Formula; System; Theory; Remark; Nd dopant segregation energy from the center of the film (negative favors segregation) [eV per Nd]
freestanding (110)-oriented rutile TiO₂ (P42/mnm) film 6 cation layers thick; 2×1 cell, bare, doped with 2 Nd for Ti and 1 O vacancy per 38 Å² cell, dopants in the second cation layer; PBEsol on r2SCAN+rVV10 geometries; the same calculation in r2SCAN+rVV10 missed its lab check; -0.018